[r2SCAN meta-GGA] FeRuRhGe (space group F-43m): volume = 13.4 Å³/atom
[PET-OMat-S (machine-learned potential)] FeVSb (space group P6_3/mmc): volume = 14.8 Å³/atom